Formula	Theory	Remark	Result
GaSb/GaAs1−xSbx (x = 0.8125) heterojunction, (110) orientation, at the in-plane lattice constant of GaSb	HSE06+SOC	-	conduction-band edge of GaAs0.1875Sb0.8125 above that of GaSb -0.329 eV; valence-band edge of GaSb above that of GaAs0.1875Sb0.8125 0.048 eV; calculated Eg(GaSb) 0.593 eV; calculated Eg(GaAs0.1875Sb0.8125) 0.312 eV
FeNi3(100) [Pm-3m] grown on Hf3Si2(100) [P4/mbm]	r2SCAN+rVV10	-	interfacial work of separation 4.55 J/m^2; shortest interfacial contact distance 2.27 Å; work function of FeNi3 minus that of Hf3Si2 0.58 eV
LuIr2(110) [Fd-3m] grown on Lu2WO6(001) [P2/c]	r2SCAN+rVV10	this method failed a lab check: work of separation	interfacial work of separation 2.73 J/m^2
In0.4375Ga0.5625P/AlAs0.1875P0.8125 on Al0.125Ga0.875As(001)	HSE06+SOC	-	conduction-band edge of AlAs0.1875P0.8125 above that of In0.4375Ga0.5625P -0.445 eV; valence-band edge of In0.4375Ga0.5625P above that of AlAs0.1875P0.8125 0.347 eV; calculated Eg(In0.4375Ga0.5625P) 1.949 eV; calculated Eg(AlAs0.1875P0.8125) 1.851 eV
Pt2Si(112) [I4/mmm] grown on ZnSnP2(110) [I-42d]	r2SCAN+rVV10	-	shortest interfacial contact distance 2.32 Å; interface dipole barrier 0.74 eV
Cd(10-11) [P6_3/mmc] grown on Pd2Ge(10-11) [P-62m]	r2SCAN+rVV10	-	interfacial work of separation 2.27 J/m^2; shortest interfacial contact distance 2.65 Å; work function of Cd minus that of Pd2Ge -0.37 eV
AlN(000-1) contacted by Nb3Te	r2SCAN	-	interfacial energy γ 2.23 J/m^2
α-Ga2O3(0001) contacted by W2B	r2SCAN	-	interfacial energy γ 2.20 J/m^2